{"formula": "intermetallic NiPd3Ti4", "sg": "Cm", "xc": "EAM (force field)", "remark": "doubtful", "shear modulus (Hill average) [GPa]": 35.25, "Young's modulus (Hill average) [GPa]": 96.99, "highest zone-centre vibration of the computed cell [cm⁻¹]": 287.4, "Poisson's ratio (Hill average)": 0.376, "longitudinal speed of sound in a polycrystal [km/s]": 4.916, "transverse speed of sound in a polycrystal [km/s]": 2.194}
{"formula": "La2CoAlO6", "sg": "R-3", "xc": "DFT-PBEsol", "bulk modulus [GPa]": 198}
{"formula": "intermetallic MnNi5", "sg": "P-62m", "xc": "MEAM (force field)", "bulk modulus [GPa]": 184}
{"formula": "MgPb3S4", "sg": "R-3m", "xc": "hybrid DFT (HSE06)", "lattice constant a [Å]": 4.072, "lattice constant c [Å]": 40.56, "density [g/cm³]": 6.622, "mean distance to the nearest neighbour [Å]": 2.863, "shortest distance between two atoms [Å]": 2.718}
{"formula": "intermetallic Co3Cu5(11-20) surface", "sg": "R-3m", "case": "6.2 Å film", "xc": "DFT (r2SCAN)", "magnetic moment [μB/atom]": 0.71}
{"formula": "Bi2GeO5", "sg": "Cmc21", "xc": "SCAN", "remark": "doubtful: it includes the strain energy of another functional's geometry", "formation energy [eV/atom]": -1.50}
{"formula": "Ge6C", "sg": "C2/m", "case": "Sb substituting for Ge (site 5 of 6), 1 in 24", "xc": "DFT (r2SCAN)", "substitution energy [eV]": 0.88}
{"formula": "MgLu2TiO6 (magnesium lutetium titanium oxide)", "sg": "P21/c", "case": "Bi_Ti defect, 1 in 4", "xc": "r²SCAN+rVV10", "substitution energy [eV]": 8.96}